| Crystal | Symmetry | System | Functional | Remark | Principal ¹⁴N hyperfine value (smallest in size) [MHz] | Principal ¹⁴N hyperfine value (middle in size) [MHz] | Principal ¹⁴N hyperfine value (largest in size) [MHz] | Core-polarization part of the isotropic ¹⁴N hyperfine coupling [MHz] |
|---|---|---|---|---|---|---|---|---|
| α-gallium mononitride | - | Be_Ga defect, charge 0, spin 1/2, about C3v symmetry, nucleus: N with 3 Ga at 1.94 Å, with the most spin | HSE06 | - | -6.27 | -6.27 | 104 | -37.3 |
| beta-trisilicon tetranitride | - | B_Si-Hf_Si, charge 0, spin 1/2, about Cs symmetry, nucleus: N with 1 B at 1.59 Å, 1 Si at 1.76 Å and 1 Hf at 2.04 Å, with the most spin | HSE06 | - | -8.70 | -9.26 | 94.8 | -34.6 |
| wurtzite aluminium nitride | No. 186 | Mo_Al defect, charge +2, spin 1/2, about Cs symmetry, nucleus: N with 1 Mo at 1.88 Å and 3 Al at 1.95 to 2.01 Å, 1.88 Å from the atom with the most spin | HSE06 | - | 0.86 | -3.75 | -4.75 | 0.05 |
| hexagonal boron nitride | - | O_N-Si_B, at the measured lattice, charge -1, spin 1/2, about C1 symmetry, nucleus: N with 3 B at 1.42 to 1.52 Å, 3.12 Å from the atom with the most spin | HSE06 | this charge is never the stable one | 8.35 | 8.40 | 12.2 | -0.83 |